formula  space group  theory  DFT-r2SCAN adsorption energy of atomic hydrogen [eV]
(111) Ti3Zn3N surface  Fd-3m  r2SCAN meta-GGA  -1.533